Simulation summary

| Formula | Space group | Case | Theory | Remark | Result |
|---|---|---|---|---|---|
| amorphous In-Zn mixed oxide with a molar In-to-Zn ratio of 5:1 | - | In atom (with a share of the trapped electrons; neighbours O at 2.05, 2.24, 2.27 and 2.31 Å; nearest metal In at 3.12 Å; 1.84 Å from the defect) at an O vacancy (charge 0; the missing O was bonded to 3 In and 1 Zn; nearest metals In at 1.8 Å, Zn at 2.4 Å, In at 2.6 Å, In at 2.7 Å and In at 3.0 Å) | LAK on r2SCAN geometries | such values missed their lab check, which had only other elements; a learned potential made the glass; it may ionize in a larger cell | ¹¹⁵In quadrupolar coupling constant C_Q -200 MHz; electric field gradient asymmetry parameter 0.70 |
| SiH(NMe2)3 adsorbed on bare bixbyite Y2O3(111) | - | coverage 0.52 per nm², reacted: split into SiC6H18N3 (on O and Y) and H (on Y), 1 Si-H bond opened | ωB97M-V//r2SCAN+rVV10 | not checked against measurements; other products may be lower | ΔE_ads, reactive, from the gas phase (exothermic < 0) -2.80 eV |
| elementary step CH2OH* + * → CHOH* + H* on Ir(111) | - | - | r2SCAN+rVV10//rev-vdW-DF2 | the same calculation in rev-vdW-DF2 missed its lab check | activation energy from the adsorbed reactant 0.36 eV |
| the second transition state in the aqueous oxidation of the Si-Si bond of SiH2(SiH3)-SiH3 (a cluster model of silicon) by H2O2 with F⁻ | - | 3 further explicit waters, etchant at 1 mol/L, its parts already together, multistep oxidation; at this point: Si-O forms, Si-Si breaks, O-O breaks and 4 H transfers | B3LYP-D4/C-PCM | - | d(Si–Si) for the bond to the leaving group 2.463 Å; unsigned wavenumber of the imaginary mode 526 1/cm; silicon–oxygen separation along the forming bond 2.552 Å; entering group–reaction centre–leaving group angle 42 degrees |
| CH3CH(CH2)CH3 overlayer on θ-CuAl2(001) with Al termination | - | periodic surface cell of 1.46 square nanometres | optB88-vdW//rev-vdW-DF2 | not checked against measurements; lies above a mixture of thinner and denser layers in rev-vdW-DF2 | average formation energy per adsorbate at a coverage of 2.1 nm⁻², relative to gas-phase CH4 and H2 1.81 eV |
| cubic tantalum carbide (TaC) | Fm-3m | randomly distributed substitutional Si on Ta sites, c = 12.0/100 per lattice site, or 24% relative to Ta sites only | r2SCAN on PBEsol geometries | - | approximate relative contribution of tantalum to the PDOS at E_F 78 %; approximate relative contribution of carbon to the PDOS at E_F 16 %; approximate relative contribution of silicon to the PDOS at E_F 6 % |
| melt-quenched amorphous InGaZnO4 (quench rate 270 K/ps) | - | O atom (bonded to 1 Ga and 2 Zn; to 2 Ga and 2 Zn without the defect; 3.38 Å from the defect) at an O vacancy (charge +2; the missing O was bonded to 1 In and 2 Zn; nearest metals Zn at 2.6 Å, Zn at 2.7 Å, In at 3.1 Å, Zn at 3.5 Å and Ga at 3.6 Å) | LAK on r2SCAN geometries | such values missed their lab check; a learned potential made the glass; includes a lasting rearrangement of the glass | NQCC C_Q for ¹⁷O 3.82 MHz |
| *Mo(CH3)F5 + *H → *MoF5 + *CH4 on Mo(111) | - | - | harmonic transition-state theory on RPBE//rev-vdW-DF2 | a much lower path may exist; further bonds break past the saddle | base-10 logarithm of the per-site forward rate constant in s⁻¹ at 200 °C and unit coverages 0.5; base-10 logarithm of the per-site forward rate constant in s⁻¹ at 300 °C and unit coverages 2.6; base-10 logarithm of the per-site forward rate constant in s⁻¹ at 400 °C and unit coverages 4.1; common logarithm of the rate constant of the back reaction in s⁻¹ per site, at 300 °C and unit coverages -6.9 |
| amorphous In-Ga mixed oxide with a molar In-to-Ga ratio of 1:1 | - | O atom (bonded to 2 In and 2 Ga; 3.48 Å from the defect) at interstitial H (charge -1; as a hydroxyl; nearest metals Ga at 2.5 Å, In at 2.6 Å, Ga at 2.8 Å, In at 3.2 Å and In at 3.3 Å) | LAK on r2SCAN geometries | such values missed their lab check; a learned potential made the glass; metals trap two of the electrons, and in HSE06 such forms are almost never as stable as charge +1 | NQCC C_Q for ¹⁷O 1.88 MHz |
| isolated slab with 6 metal-atom layers built from bulk ferroelectric Pca21 HfO2 in the (001) orientation | - | polar axis along c, under +3% biaxial strain, clean surfaces labeled by the as-cut polarization | r2SCAN+rVV10 | not checked against measurements | in-plane normal stress of the equally strained bulk along the 5.17 Å lattice vector (positive in tension) 13.54 GPa; transverse in-plane stress in an equally strained bulk crystal (⊥ to the cell's 5.17 Å side, tension taken as positive) 11.88 GPa; abs(σ_xy) of the bulk at equal strain (x ∥ 5.17 Å cell edge, xy = film plane) 0.01 GPa |
| bare alpha-Al2O3 (0001) | - | surface Al atom (bonded to 3 O, and to N of the adsorbate; 0.3 Å above the adsorbate-free surface's top heavy atom) beside the adsorbed product of the step SiMe2(NMe2)2 → SiMe2(NMe2)* + NMe2*, 0.73 nm⁻² coverage | PBEsol ΔSCF on r2SCAN+rVV10 geometries | its lab check passed, but had no case like this; its calibration, in a metal, may not carry over; the product may have lower forms | BE(Al 2p3/2) relative to E_vac of the surface prior to adsorption (single-line experimental calibration) 78.10 eV |
| gas-phase reaction Zr(OMe)4(PH3) → Zr(OMe)4 + PH3 | - | - | PBE0-D3(BJ) | - | reactant Zr-P distance to the leaving group 3.184 Å; overall Wiberg-Mayer bond order between the leaving ligand and the rest of the complex 0.17; relaxed force constant of the breaking bond 7 N/m; Bader charge of the leaving ligand in the reactant 0.04 e; unrelaxed electronic dissociation energy 29 kJ/mol |
| the gas-phase dissociative electron attachment e⁻ + Ta(NtBu)(NH2)3 → Ta(NH2)3 + NtBu⁻ | - | - | ωB97M-V//ωB97X-D3(BJ) | not checked against measurements | 0 K thermochemical threshold energy 5.77 eV |
| gaseous IrO4 | - | name: iridium tetroxide | B2GP-PLYP-D3(BJ)//ωB97X-D3(BJ) | not checked against measurements; the double hybrid and the other functionals disagree | first vertical ionization energy 9.08 eV |
| Sb-doped polar orthorhombic ZrO2 (Pca2₁) with Sb on 12.5% of cation sites and charge-compensating vacancies on 3.12% of O sites | - | no applied stress, one quasirandom Zr28Sb4O62 supercell, single-domain homogeneous reversal, Pbcm-mediated, O crossing from one side of the cation planes to the other | DFT (r2SCAN) | not checked against measurements | ferroelectric switching barrier 172.3 meV per formula unit; reaction energy of polarization switching, E_final − E_initial, without dopant rearrangement 34.5 meV per formula unit; c-axis spontaneous polarization, half the polarization change on switching 77.0 μC/cm² |
| amorphous Ta36Si14N50 with one added Zr atom | - | starting positions at the largest voids, after relaxation, mean over sites | RPBE on r2SCAN geometries | the same calculation in r2SCAN missed its lab check; a learned potential made the glass; the glass settled further at some sites; single hops understate the barrier to diffusion | energy barrier of the most facile single hop 1.78 eV; E_sol(TS) of the lowest-barrier hop, ref. bulk Zr 0.22 eV |